Calculations on V$_3$PdCu (I4mm, tetragonal) with DFT-r2SCAN yield a ρλ along the c-axis of 28.03 10⁻¹⁶ Ω m². With DFT-PBEsol, we obtain for CrMoPd8 (P4/m) (remark: not the ground state) a density of electronic states g(E) within roughly 0.2 eV on either side of the Fermi level of 0.900 states/eV per atom, a near-E$_F$ spin polarization of 14.20 %, a G$_{Hill}$ of 83.04 GPa, an E$_{VRH}$ of 219.6 GPa, an elastic tensor component C$_{11}$ of 301.1 GPa and an elastic tensor component C$_{12}$ of 143.7 GPa.